Relaxed structures from a DFT study of the Pd3Si-terminated Fe2P-type Pd2Si(0001) / 7.4 O atoms per nm² / Pd3Si2-terminated Fe2P-type Pd2Si(0001) junction

They can include metastable forms and reference structures, such as a clean host or a free molecule. Learned potentials proposed many of the starting structures, and made any amorphous part.

The stack (O8Pd136Si68), relaxed in r2SCAN under constraints:
212
Lattice="11.2092 0 0 -5.6046 9.7074 0 0 0 41" pbc="T T F"
Si 7.473 0 6.5
Pd 1.868 0.689 6.5
Pd 5.267 1.274 6.5
Pd 9.679 1.274 6.5
Si 1.868 3.236 6.5
Pd 7.473 3.925 6.5
Pd -0.338 4.509 6.5
Pd 4.074 4.509 6.5
Si -3.736 6.472 6.5
Pd 1.868 7.16 6.5
Pd -1.531 7.745 6.5
Pd 5.267 7.745 6.5
Si 0 0 8.251
Si 3.736 0 8.251
Pd 7.473 1.713 8.251
Pd 0.385 2.379 8.251
Pd 3.352 2.379 8.251
Si -1.868 3.236 8.251
Si 5.605 3.236 8.251
Pd 1.868 4.949 8.251
Pd -2.253 5.615 8.251
Pd 5.989 5.615 8.251
Si 0 6.472 8.251
Si 3.736 6.472 8.251
Pd -3.736 8.185 8.251
Pd 0.385 8.851 8.251
Pd 3.352 8.851 8.251
Si 7.473 0 10.001
Pd 1.868 0.689 10.001
Pd 5.267 1.274 10.001
Pd 9.679 1.274 10.001
Si 1.868 3.236 10.001
Pd 7.473 3.925 10.001
Pd -0.338 4.509 10.001
Pd 4.074 4.509 10.001
Si -3.736 6.472 10.001
Pd 1.868 7.16 10.001
Pd -1.531 7.745 10.001
Pd 5.267 7.745 10.001
Si 0.002 0.002 11.676
Si 5.608 3.233 11.686
Pd -2.28 5.561 11.748
Pd 5.967 5.652 11.746
Si -0.008 6.457 11.662
Pd -3.671 8.184 11.749
Pd 0.366 8.888 11.72
Pd 7.535 1.703 11.76
Pd 0.365 2.431 11.762
Pd 3.313 2.358 11.752
Pd 1.907 4.939 11.764
Pd 3.312 8.804 11.77
Si -1.861 3.228 11.863
Si 3.741 0.009 11.963
Si 3.725 6.474 11.971
Pd 5.345 1.387 13.413
Pd 1.715 0.697 13.464
Pd 9.777 1.095 13.512
Pd 7.324 3.932 13.489
Pd 4.134 4.411 13.472
Pd -0.246 4.665 13.535
Si -3.749 6.492 13.498
Pd 1.586 7.136 13.504
Pd -1.408 7.584 13.451
Pd 5.368 7.913 13.455
Si 1.823 9.651 13.535
Si 1.873 3.254 13.588
Pd 7.559 1.707 15.164
Pd 3.404 2.226 15.159
Si 5.601 3.248 15.155
Pd -2.341 5.583 15.199
Pd 5.883 5.745 15.234
Pd -3.577 8.29 15.232
Pd 3.274 8.617 15.218
Si -5.571 9.693 15.199
Pd 0.365 2.437 15.269
Pd 2.01 4.964 15.319
Si -0.001 6.469 15.315
Pd 0.216 8.991 15.318
Si -1.829 3.246 15.642
Si 3.719 6.408 16.215
Si 3.63 0.097 16.31
Pd 9.718 1.041 16.789
Pd 7.363 3.967 16.901
Pd -0.418 4.718 16.946
Pd 5.511 1.56 17.014
Pd 4.356 4.19 16.995
Si -3.772 6.586 16.974
Pd 1.58 7.162 17.028
Pd -1.477 7.53 17.043
Pd 5.394 7.965 16.962
Si 1.871 9.645 17.036
O 2.562 0.679 17.428
Pd 7.831 1.674 18.654
O 2.325 3.023 18.673
Si 5.964 3.226 18.736
Pd 5.942 5.849 18.678
Pd 3.356 8.572 18.679
Pd 0.194 9.01 18.661
Si 2.084 1.42 18.755
Pd -2.577 5.619 18.822
O 0.56 0.986 19.005
Si 10.261 1.64 19.025
O -0.584 3.178 19.44
O 0.899 5.156 19.437
O 3.434 5.277 19.513
Si 2.206 4.213 19.792
Si -0.665 4.778 19.764
O 2.891 0.804 20.011
Si 3.615 6.749 20.303
Si -1.327 9.697 20.267
Pd 5.615 8.097 20.363
Pd -1.423 7.362 20.478
Pd 5.985 1.551 20.632
Pd 7.013 4.188 20.619
Pd 9.196 0.591 20.804
Si -3.786 6.583 20.777
Pd 1.536 7.947 20.759
O 2.153 3.633 21.277
Pd -1.738 5.042 21.912
Pd 5.338 5.823 22.137
Si 0.009 0.063 22.243
Pd -0.26 2.514 22.214
Pd -3.437 8.625 22.19
Pd 3.635 1.989 22.328
Si 0.101 6.6 22.315
Pd 7.944 2.439 22.438
Si 5.639 3.362 22.391
Pd 2.371 5.647 22.366
Pd 3.721 8.169 22.422
Pd -0.42 9.063 22.367
Si 7.474 0.089 22.618
Si 3.602 0.134 23.91
Si -1.738 3.434 23.877
Pd 9.546 0.761 24.004
Pd 1.417 1.151 23.985
Pd 5.858 1.484 24.032
Pd 7.199 4.652 23.962
Pd 0.266 4.789 24.018
Si 3.853 6.502 24.049
Pd -1.695 7.2 24.022
Pd 3.999 4.069 24.1
Pd 1.477 7.747 24.058
Pd 5.902 7.999 24.137
Si 1.884 3.341 25.425
Si -3.672 6.581 25.577
Pd 3.678 1.814 25.736
Pd -0.337 2.534 25.727
Pd 7.921 2.468 25.68
Pd -0.377 9.006 25.734
Si 7.478 0.121 25.761
Si 5.657 3.344 25.828
Pd -1.883 5.029 25.793
Pd 2.298 5.671 25.758
Pd 5.323 5.762 25.833
Si 0.006 6.573 25.835
Pd 3.695 8.285 25.786
Pd -3.276 8.913 25.782
Si 0.025 0.103 25.857
Si 3.762 0.116 27.502
Pd 9.389 0.809 27.503
Pd 1.525 1.352 27.516
Pd 5.95 1.419 27.482
Si -1.841 3.327 27.495
Pd 3.806 4.014 27.514
Pd 0.356 4.635 27.524
Pd 7.155 4.565 27.543
Si 3.752 6.565 27.508
Pd -1.806 7.256 27.526
Pd 1.515 7.814 27.503
Pd 5.951 7.902 27.529
Si 0.027 0.104 29.259
Si 7.5 0.104 29.259
Pd 3.763 1.817 29.259
Pd -0.358 2.483 29.259
Pd 7.884 2.483 29.259
Si 1.895 3.339 29.259
Si 5.631 3.339 29.259
Pd -1.841 5.052 29.259
Pd 2.28 5.719 29.259
Pd 5.247 5.719 29.259
Si -3.71 6.575 29.259
Si 0.027 6.575 29.259
Pd 3.763 8.288 29.259
Pd -3.325 8.954 29.259
Pd -0.358 8.954 29.259
Si 3.763 0.104 31.009
Pd 9.368 0.792 31.009
Pd 1.557 1.377 31.009
Pd 5.969 1.377 31.009
Si -1.841 3.339 31.009
Pd 3.763 4.028 31.009
Pd 0.364 4.613 31.009
Pd 7.162 4.613 31.009
Si 3.763 6.575 31.009
Pd -1.841 7.264 31.009
Pd 1.557 7.849 31.009
Pd 5.969 7.849 31.009
Si 0.027 0.104 32.76
Si 7.5 0.104 32.76
Pd 3.763 1.817 32.76
Pd -0.358 2.483 32.76
Pd 7.884 2.483 32.76
Si 1.895 3.339 32.76
Si 5.631 3.339 32.76
Pd -1.841 5.052 32.76
Pd 2.28 5.719 32.76
Pd 5.247 5.719 32.76
Si -3.71 6.575 32.76
Si 0.027 6.575 32.76
Pd 3.763 8.288 32.76
Pd -3.325 8.954 32.76
Pd -0.358 8.954 32.76

The stack (O8Pd134Si67), relaxed in r2SCAN under constraints:
209
Lattice="11.2092 0 0 -5.6046 9.7074 0 0 0 41" pbc="T T F"
Si 7.473 0 6.5
Pd 1.868 0.689 6.5
Pd 5.267 1.274 6.5
Pd 9.679 1.274 6.5
Si 1.868 3.236 6.5
Pd 7.473 3.925 6.5
Pd -0.338 4.509 6.5
Pd 4.074 4.509 6.5
Si -3.736 6.472 6.5
Pd 1.868 7.16 6.5
Pd -1.531 7.745 6.5
Pd 5.267 7.745 6.5
Si 0 0 8.251
Si 3.736 0 8.251
Pd 7.473 1.713 8.251
Pd 0.385 2.379 8.251
Pd 3.352 2.379 8.251
Si -1.868 3.236 8.251
Si 5.605 3.236 8.251
Pd 1.868 4.949 8.251
Pd -2.253 5.615 8.251
Pd 5.989 5.615 8.251
Si 0 6.472 8.251
Si 3.736 6.472 8.251
Pd -3.736 8.185 8.251
Pd 0.385 8.851 8.251
Pd 3.352 8.851 8.251
Si 7.473 0 10.001
Pd 1.868 0.689 10.001
Pd 5.267 1.274 10.001
Pd 9.679 1.274 10.001
Si 1.868 3.236 10.001
Pd 7.473 3.925 10.001
Pd -0.338 4.509 10.001
Pd 4.074 4.509 10.001
Si -3.736 6.472 10.001
Pd 1.868 7.16 10.001
Pd -1.531 7.745 10.001
Pd 5.267 7.745 10.001
Si 3.744 0.005 11.67
Si 11.195 0.011 11.7
Pd 3.35 2.381 11.744
Si -1.85 3.217 11.713
Si 5.617 3.223 11.66
Si 0.011 6.473 11.721
Si 3.729 6.494 11.692
Pd -3.746 8.21 11.721
Pd 7.455 1.67 11.787
Pd 0.414 2.343 11.794
Pd 1.859 4.937 11.756
Pd -2.243 5.648 11.775
Pd 5.992 5.615 11.755
Pd 0.4 8.848 11.776
Pd 3.334 8.888 11.758
Pd 7.565 3.854 13.444
Pd 4.063 4.494 13.438
Pd 5.272 7.83 13.447
Pd -0.351 4.434 13.495
Si -3.781 6.553 13.487
Pd 1.922 7.179 13.492
Pd -1.606 7.9 13.538
Pd 2.068 0.68 13.607
Pd 5.152 1.176 13.577
Pd 9.654 1.276 13.613
Si 1.914 3.212 13.581
Si 1.897 9.698 13.621
Si 5.604 3.214 14.83
Si -0.057 6.481 15.005
Si 3.835 6.483 14.974
Pd 6.041 5.524 15.138
Pd -2.339 5.656 15.082
Si -1.811 3.231 15.168
Pd 1.932 5.03 15.177
Pd 0.455 2.36 15.273
Pd -3.896 8.127 15.316
Pd 0.461 8.767 15.271
Si -1.882 9.66 15.282
Si -0.017 0.051 15.382
Pd 7.364 1.699 15.373
Pd 3.41 8.792 15.359
Pd 3.358 2.544 15.512
Pd -0.401 4.759 16.607
Pd -1.573 7.678 16.792
Pd 2.091 0.602 16.94
Pd 9.656 1.459 17.073
Pd 5.414 3.422 17.148
Pd 8.117 3.846 17.105
Pd 4.492 6.22 17.159
Pd 4.942 0.609 17.273
Pd 7.27 6.34 17.508
Pd 5.466 8.708 17.555
Si 2.556 3.324 17.677
Pd 1.958 9.206 17.652
O 0.907 3.326 17.946
Si 7.099 1.807 17.962
O 2.771 4.951 18.051
O 0.82 6.725 18.27
Si -0.409 2.701 18.727
Si -0.144 8.034 18.733
O 3.153 2.643 19.08
Si -2.413 5.047 19.085
Si 1.979 5.937 19.061
Si 3.562 1.032 19.181
Si 3.93 8.474 19.289
O -1.083 4.074 19.41
Pd -2.317 7.348 19.447
Pd -4.024 9.471 19.508
O 3.058 7.045 19.56
Pd 8.738 1.024 19.668
Pd 6.974 3.601 19.679
Pd 5.964 0.541 19.775
Pd 5.983 6.81 19.863
O 0.308 1.946 20.014
O 1.378 5.136 20.319
Pd -0.13 7.728 21.137
Pd 3.66 0.021 21.365
Pd -3.251 5.657 21.415
Pd 5.135 8.984 21.385
Si 5.699 4.838 21.507
Si -3.72 8.083 21.466
Pd 5.214 2.5 21.57
Pd 9.179 3.089 21.552
Pd 2.268 8.912 21.575
Si 7.368 1.527 21.693
Si -0.022 1.691 21.655
Pd 2.282 2.521 21.666
Pd 3.839 6.275 21.678
Si 1.833 4.882 21.896
Pd 1.497 0.237 23.188
Pd 5.836 0.239 23.214
Pd 9.379 0.93 23.249
Si 3.724 1.576 23.234
Pd 0.238 3.663 23.197
Si -1.866 4.907 23.191
Pd 6.107 6.978 23.229
Pd -2.038 7.398 23.249
Si 3.767 8.099 23.227
Pd 7.056 3.711 23.307
Pd 3.861 4.152 23.347
Pd 1.539 6.772 23.324
Si -0.048 8.088 24.893
Si 7.457 1.599 25.008
Pd 5.219 2.41 25.021
Pd 2.205 2.468 24.977
Pd 9.312 3.141 25.004
Pd -0.426 5.717 24.998
Pd 3.787 6.394 25.01
Pd 2.24 8.955 24.981
Pd 5.188 8.957 25.036
Pd -1.927 9.615 25.002
Si -0.035 1.613 25.104
Si 5.612 4.824 25.085
Si 1.859 4.875 25.056
Pd 7.855 5.699 25.063
Si -3.763 8.079 25.078
Pd 3.712 4.15 26.742
Pd 1.508 6.821 26.732
Pd 5.906 0.282 26.76
Pd 1.505 0.354 26.777
Pd 9.297 0.929 26.779
Si 3.712 1.605 26.752
Pd 0.324 3.592 26.76
Pd 7.118 3.56 26.772
Si -1.876 4.848 26.763
Pd 5.936 6.825 26.787
Pd -1.858 7.412 26.77
Si 3.699 8.089 26.757
Si -0.021 1.614 28.51
Si 7.452 1.614 28.51
Pd 2.232 2.47 28.51
Pd 5.199 2.47 28.51
Pd 9.32 3.136 28.51
Si 1.848 4.849 28.51
Si 5.584 4.849 28.51
Pd -0.405 5.706 28.51
Pd 7.837 5.706 28.51
Pd 3.716 6.372 28.51
Si -3.757 8.085 28.51
Si -0.021 8.085 28.51
Pd 2.232 8.942 28.51
Pd 5.199 8.942 28.51
Pd -1.889 9.608 28.51
Pd 1.51 0.34 30.261
Pd 5.922 0.34 30.261
Pd 9.32 0.925 30.261
Si 3.716 1.614 30.261
Pd 0.317 3.576 30.261
Pd 7.115 3.576 30.261
Pd 3.716 4.161 30.261
Si -1.889 4.849 30.261
Pd 1.51 6.812 30.261
Pd 5.922 6.812 30.261
Pd -1.889 7.396 30.261
Si 3.716 8.085 30.261
Si -0.021 1.614 32.012
Si 7.452 1.614 32.012
Pd 2.232 2.47 32.012
Pd 5.199 2.47 32.012
Pd 9.32 3.136 32.012
Si 1.848 4.849 32.012
Si 5.584 4.849 32.012
Pd -0.405 5.706 32.012
Pd 7.837 5.706 32.012
Pd 3.716 6.372 32.012
Si -3.757 8.085 32.012
Si -0.021 8.085 32.012
Pd 2.232 8.942 32.012
Pd 5.199 8.942 32.012
Pd -1.889 9.608 32.012

The stack (O8Pd140Si70), relaxed in r2SCAN under constraints:
218
Lattice="11.2092 0 0 -5.6046 9.7074 0 0 0 41" pbc="T T F"
Si 7.473 0 6.5
Pd 1.868 0.689 6.5
Pd 5.267 1.274 6.5
Pd 9.679 1.274 6.5
Si 1.868 3.236 6.5
Pd 7.473 3.925 6.5
Pd -0.338 4.509 6.5
Pd 4.074 4.509 6.5
Si -3.736 6.472 6.5
Pd 1.868 7.16 6.5
Pd -1.531 7.745 6.5
Pd 5.267 7.745 6.5
Si 0 0 8.251
Si 3.736 0 8.251
Pd 7.473 1.713 8.251
Pd 0.385 2.379 8.251
Pd 3.352 2.379 8.251
Si -1.868 3.236 8.251
Si 5.605 3.236 8.251
Pd 1.868 4.949 8.251
Pd -2.253 5.615 8.251
Pd 5.989 5.615 8.251
Si 0 6.472 8.251
Si 3.736 6.472 8.251
Pd -3.736 8.185 8.251
Pd 0.385 8.851 8.251
Pd 3.352 8.851 8.251
Si 7.473 0 10.001
Pd 1.868 0.689 10.001
Pd 5.267 1.274 10.001
Pd 9.679 1.274 10.001
Si 1.868 3.236 10.001
Pd 7.473 3.925 10.001
Pd -0.338 4.509 10.001
Pd 4.074 4.509 10.001
Si -3.736 6.472 10.001
Pd 1.868 7.16 10.001
Pd -1.531 7.745 10.001
Pd 5.267 7.745 10.001
Si 3.731 0.036 11.732
Pd 7.476 1.708 11.739
Si -1.847 3.226 11.669
Si 5.589 3.226 11.699
Pd 1.87 4.931 11.729
Pd 6.005 5.619 11.731
Si 0.007 6.492 11.669
Si 3.731 6.451 11.683
Si 5.602 9.699 11.694
Pd 0.406 2.388 11.823
Pd 3.334 2.402 11.776
Pd -2.235 5.601 11.778
Pd -3.707 8.204 11.784
Pd 3.298 8.812 11.753
Pd 0.349 8.882 11.76
Pd 9.684 1.168 13.437
Pd 5.249 7.753 13.438
Si 7.398 0.011 13.519
Pd 7.383 3.897 13.469
Pd 4.029 4.614 13.463
Si -3.719 6.475 13.5
Pd 1.688 7.124 13.516
Pd 2.02 0.706 13.626
Pd 5.291 1.348 13.561
Si 1.91 3.289 13.624
Pd -0.189 4.702 13.583
Pd -1.491 7.705 13.596
Si -1.796 3.253 14.743
Si 5.577 9.678 14.989
Si 3.755 6.469 15.11
Pd 0.361 2.359 15.217
Si 5.703 3.243 15.23
Pd 5.987 5.629 15.176
Si 0.007 6.557 15.22
Pd 3.232 8.757 15.177
Si 3.677 0.021 15.29
Pd 7.639 1.706 15.315
Pd 3.443 2.54 15.281
Pd -2.335 5.516 15.266
Pd -3.819 8.15 15.263
Pd 0.363 9.013 15.357
Pd 1.994 4.979 15.464
Pd -1.573 7.602 16.846
O 3.447 0.575 16.903
Pd 10.065 0.577 17.01
Pd -1.696 3.137 17.02
Pd 5.037 7.498 16.97
Pd -0.15 5.203 17.131
Si 7.355 6.452 17.095
Pd 1.634 7.271 17.146
Si 7.583 0.08 17.206
Pd 5.586 1.683 17.162
Pd 7.073 4.05 17.183
Pd 4.358 4.462 17.235
O 1.546 2.018 17.991
Si 2.302 5.083 18.004
Si 2.446 0.695 18.161
O -4.08 9.082 18.258
Si -0.252 6.956 18.766
Pd 7.768 1.825 18.927
O 1.294 4.165 18.914
Pd -2.408 5.777 18.87
Pd 3.289 8.689 18.901
Si 5.606 9.201 18.933
Si 5.69 3.255 18.981
Pd 6.038 5.934 19.037
Pd 0.399 9.152 18.997
Si 0.714 2.58 19.332
O -0.841 3.225 19.377
O 3.253 0.866 19.528
O 0.066 0.991 19.618
Pd 3.414 6.147 19.719
Pd 0.55 5.566 20.491
Si 9.261 2.975 20.591
Si 4.1 0.168 20.736
Pd 7.216 4.128 20.679
O 1.394 2.651 20.845
Pd 4.337 3.837 20.831
Pd -1.403 7.481 20.798
Pd 5.622 7.901 20.863
Pd 6.09 1.425 20.994
Si -3.613 6.526 21.023
Pd 9.34 0.582 21.077
Pd 1.788 8.018 21.099
Pd -1.757 4.986 22.223
Si 2.08 3.174 22.262
Pd -3.243 8.825 22.349
Pd 2.572 5.482 22.428
Pd -0.301 2.445 22.543
Pd 5.66 5.699 22.536
Pd 3.891 1.718 22.648
Si 0.182 6.539 22.575
Pd 8.074 2.445 22.696
Si 5.82 3.296 22.68
Pd -0.214 8.973 22.726
Si -5.493 9.658 22.684
Si 7.666 0.042 22.772
Pd 3.861 8.128 22.836
Pd 0.467 4.669 24.15
Pd 1.634 1.219 24.193
Si -1.638 3.418 24.262
Si 4 6.347 24.284
Pd -1.623 7.133 24.3
Pd 1.599 7.526 24.306
Si -1.843 9.65 24.28
Pd 9.554 0.746 24.381
Pd 6.142 1.369 24.391
Pd 4.155 3.94 24.351
Pd 7.352 4.545 24.394
Pd 6.143 7.822 24.395
Si 0.169 0.02 26.044
Pd 3.887 1.702 26.02
Pd -0.161 2.453 26.017
Si 2.073 3.222 26.038
Pd 2.469 5.556 26.047
Si -3.507 6.496 25.957
Pd 3.858 8.174 26.023
Pd -0.195 8.889 26.041
Si 7.659 0.039 26.08
Pd 8.095 2.419 26.092
Si 5.821 3.26 26.118
Pd -1.641 4.975 26.1
Pd 5.445 5.67 26.132
Si 0.205 6.487 26.095
Pd -3.16 8.864 26.095
Si 3.932 0.023 27.805
Pd 9.584 0.699 27.794
Pd 1.713 1.301 27.82
Pd 6.12 1.313 27.798
Si -1.648 3.248 27.814
Pd 3.96 3.925 27.817
Pd 0.551 4.52 27.838
Pd 7.346 4.544 27.839
Si 3.913 6.501 27.802
Pd -1.664 7.182 27.825
Pd 1.699 7.729 27.8
Pd 6.101 7.827 27.82
Si 0.194 0.018 29.56
Si 7.667 0.018 29.56
Pd 3.93 1.731 29.56
Pd -0.191 2.397 29.56
Pd 8.052 2.397 29.56
Si 2.062 3.254 29.56
Si 5.799 3.254 29.56
Pd -1.674 4.967 29.56
Pd 2.447 5.633 29.56
Pd 5.414 5.633 29.56
Si -3.542 6.49 29.56
Si 0.194 6.49 29.56
Pd 3.93 8.203 29.56
Pd -3.158 8.869 29.56
Pd -0.191 8.869 29.56
Si 3.93 0.018 31.311
Pd 9.535 0.707 31.311
Pd 1.725 1.292 31.311
Pd 6.136 1.292 31.311
Si -1.674 3.254 31.311
Pd 3.93 3.943 31.311
Pd 0.532 4.527 31.311
Pd 7.329 4.527 31.311
Si 3.93 6.49 31.311
Pd -1.674 7.178 31.311
Pd 1.725 7.763 31.311
Pd 6.136 7.763 31.311
Si 0.194 0.018 33.061
Si 7.667 0.018 33.061
Pd 3.93 1.731 33.061
Pd -0.191 2.397 33.061
Pd 8.052 2.397 33.061
Si 2.062 3.254 33.061
Si 5.799 3.254 33.061
Pd -1.674 4.967 33.061
Pd 2.447 5.633 33.061
Pd 5.414 5.633 33.061
Si -3.542 6.49 33.061
Si 0.194 6.49 33.061
Pd 3.93 8.203 33.061
Pd -3.158 8.869 33.061
Pd -0.191 8.869 33.061

The stack (O8Pd140Si70), relaxed in r2SCAN under constraints:
218
Lattice="11.2092 0 0 -5.6046 9.7074 0 0 0 41" pbc="T T F"
Si 7.473 0 6.5
Pd 1.868 0.689 6.5
Pd 5.267 1.274 6.5
Pd 9.679 1.274 6.5
Si 1.868 3.236 6.5
Pd 7.473 3.925 6.5
Pd -0.338 4.509 6.5
Pd 4.074 4.509 6.5
Si -3.736 6.472 6.5
Pd 1.868 7.16 6.5
Pd -1.531 7.745 6.5
Pd 5.267 7.745 6.5
Si 0 0 8.251
Si 3.736 0 8.251
Pd 7.473 1.713 8.251
Pd 0.385 2.379 8.251
Pd 3.352 2.379 8.251
Si -1.868 3.236 8.251
Si 5.605 3.236 8.251
Pd 1.868 4.949 8.251
Pd -2.253 5.615 8.251
Pd 5.989 5.615 8.251
Si 0 6.472 8.251
Si 3.736 6.472 8.251
Pd -3.736 8.185 8.251
Pd 0.385 8.851 8.251
Pd 3.352 8.851 8.251
Si 7.473 0 10.001
Pd 1.868 0.689 10.001
Pd 5.267 1.274 10.001
Pd 9.679 1.274 10.001
Si 1.868 3.236 10.001
Pd 7.473 3.925 10.001
Pd -0.338 4.509 10.001
Pd 4.074 4.509 10.001
Si -3.736 6.472 10.001
Pd 1.868 7.16 10.001
Pd -1.531 7.745 10.001
Pd 5.267 7.745 10.001
Si 3.723 0.034 11.743
Pd 7.512 1.688 11.743
Si 5.62 3.239 11.698
Pd 1.877 4.93 11.724
Pd -2.258 5.597 11.737
Pd 5.986 5.657 11.727
Si -0.003 6.475 11.701
Si 3.725 6.456 11.687
Pd 3.306 8.799 11.731
Si 5.595 9.692 11.703
Pd 0.416 2.377 11.795
Pd 3.357 2.393 11.788
Pd -3.717 8.215 11.816
Pd 0.338 8.887 11.776
Si -1.832 3.22 11.919
Pd 9.783 1.07 13.433
Pd 7.355 3.891 13.396
Si 7.457 0.007 13.515
Pd -0.265 4.627 13.468
Pd 4.037 4.63 13.452
Si -3.705 6.43 13.488
Pd 1.73 7.149 13.49
Pd 5.231 7.765 13.516
Pd 5.373 1.42 13.568
Si 1.869 3.257 13.605
Pd -1.463 7.608 13.576
Pd 1.93 0.746 13.661
Pd 7.729 1.799 15.23
Pd 0.267 2.406 15.247
Si 5.763 3.264 15.211
Pd -2.312 5.402 15.227
Pd 6.021 5.604 15.183
Si -0.013 6.445 15.181
Si 3.7 6.438 15.154
Pd -3.705 8.124 15.193
Si 5.578 9.688 15.182
Si 3.69 0.116 15.262
Pd 3.503 2.55 15.288
Pd 1.888 4.936 15.298
Pd 3.213 8.767 15.256
Pd 0.318 8.965 15.289
Si -1.768 3.205 16.156
Pd 5.252 7.716 16.799
O 3.264 0.119 16.917
Pd 9.794 0.966 17.028
Pd 5.66 1.618 17.035
Pd -0.266 4.845 17.002
Si -3.717 6.444 17.045
Pd -1.469 7.421 16.951
Si 7.502 0.056 17.089
Pd 7.276 4.015 17.146
Pd 4.045 5.118 17.124
Pd 1.495 7.169 17.108
O 2.025 2.122 17.947
Si 2.477 0.6 18.226
O -4.476 9.538 18.577
O 4.284 3.544 18.729
Si 2.539 5.865 18.764
Pd 3.221 8.634 18.781
Pd 7.857 1.806 18.937
Si 5.846 3.213 18.913
Si -0.242 6.774 18.884
Pd 0.363 9.145 18.852
O -0.317 2.756 18.966
O 1.64 4.487 18.994
Pd -2.227 5.47 18.982
Si 5.536 8.52 19.009
Si 1.296 2.935 19.126
Pd 6.309 6.219 19.066
O 3.457 0.442 19.484
Si -1.566 3.16 20.092
Pd 3.941 6.453 20.439
Pd 9.904 0.718 20.591
O 1.753 2.373 20.566
Pd 1.418 7.31 20.598
Pd 7.247 4.071 20.675
Pd 5.836 1.559 20.784
Pd -0.027 4.971 20.802
Si 2.033 9.68 20.759
Si 3.934 0.035 20.996
Pd -1.434 7.372 20.969
Pd 4.177 3.862 21.099
Si -3.626 6.441 21.283
Pd 5.846 8.082 21.252
Si 2.04 3.02 22.098
Pd 8.071 2.015 22.455
Pd -0.368 2.66 22.46
Pd 3.327 8.561 22.499
Pd 0.285 9.07 22.48
Si -0.047 0.299 22.613
Si 5.846 3.137 22.611
Pd -2.036 5.046 22.628
Pd 2.375 5.4 22.568
Pd 5.649 5.635 22.602
Si 0.293 6.521 22.617
Pd -3.147 8.836 22.619
Pd 3.893 1.656 22.776
Pd 1.548 1.288 24.21
Si 3.906 6.528 24.155
Pd 5.641 8.258 24.165
Si -1.808 3.253 24.314
Pd 0.336 4.66 24.349
Pd -1.14 7.265 24.258
Pd 4.095 3.974 24.359
Pd 7.098 3.986 24.361
Pd -3.63 6.561 24.357
Pd 1.654 7.583 24.449
Si -1.609 9.625 24.351
Pd 9.54 0.78 24.479
Pd 6.143 1.305 24.51
Si 2.024 3.256 25.859
Pd 3.806 1.713 26.049
Si 7.639 -0.001 26.066
Si 0.118 0.062 26.148
Pd -0.205 2.484 26.109
Pd -1.802 4.989 26.125
Pd 2.458 5.553 26.087
Pd 5.403 5.712 26.093
Pd -3.22 8.869 26.063
Si 5.718 3.229 26.211
Si 0.185 6.457 26.203
Pd 3.815 8.165 26.164
Pd -0.203 8.914 26.23
Pd 8.07 2.338 26.278
Si -3.602 6.521 26.631
Si 3.844 0.066 27.872
Pd 9.616 0.689 27.912
Pd 1.667 1.297 27.892
Pd 6.025 1.373 27.915
Si -1.667 3.267 27.897
Pd 3.919 3.931 27.884
Pd 7.237 4.46 27.918
Pd 0.482 4.565 27.9
Si 3.868 6.454 27.87
Pd -1.645 7.209 27.913
Pd 1.655 7.69 27.909
Pd 6.022 7.869 27.902
Si 0.15 0.022 29.658
Si 7.622 0.022 29.658
Pd 3.886 1.735 29.658
Pd -0.235 2.401 29.658
Pd 8.007 2.401 29.658
Si 2.018 3.258 29.658
Si 5.754 3.258 29.658
Pd -1.719 4.971 29.658
Pd 2.402 5.637 29.658
Pd 5.369 5.637 29.658
Si -3.587 6.494 29.658
Si 0.15 6.494 29.658
Pd 3.886 8.207 29.658
Pd -3.202 8.873 29.658
Pd -0.235 8.873 29.658
Si 3.886 0.022 31.408
Pd 9.491 0.711 31.408
Pd 1.68 1.296 31.408
Pd 6.092 1.296 31.408
Si -1.719 3.258 31.408
Pd 3.886 3.947 31.408
Pd 0.487 4.531 31.408
Pd 7.285 4.531 31.408
Si 3.886 6.494 31.408
Pd -1.719 7.183 31.408
Pd 1.68 7.767 31.408
Pd 6.092 7.767 31.408
Si 0.15 0.022 33.159
Si 7.622 0.022 33.159
Pd 3.886 1.735 33.159
Pd -0.235 2.401 33.159
Pd 8.007 2.401 33.159
Si 2.018 3.258 33.159
Si 5.754 3.258 33.159
Pd -1.719 4.971 33.159
Pd 2.402 5.637 33.159
Pd 5.369 5.637 33.159
Si -3.587 6.494 33.159
Si 0.15 6.494 33.159
Pd 3.886 8.207 33.159
Pd -3.202 8.873 33.159
Pd -0.235 8.873 33.159
